DFT results

Compound & Symmetry & Functional & Result \\
\hline
CuNiO2 & C2/m & PBEsol+DMFT & largest local d moment surviving at long times in the paramagnet 1.400 Bohr magnetons; largest instantaneous d-shell magnetic moment 1.670 Bohr magnetons; quasiparticle mass enhancement 3.715 \\
Ti4InSnC2 & P-6m2 & PBEsol+DMFT & largest local d moment surviving at long times in the paramagnet 0.048 Bohr magnetons; largest instantaneous d-shell magnetic moment 1.579 Bohr magnetons \\